Calculated properties

We ran ωB97M-V//r2SCAN+rVV10 on S adatom on amorphous SiO2 with 4.1 OH/nm² (0.69 adsorbates per nm²) (remark: the same calculation in r2SCAN+rVV10 missed its lab check; one small patch, and a learned potential made the glass; the surface is metastable, as it has a lower form; a bond of the surface opens) and found that its adsorption energy (negative if bound) is -1.53 eV.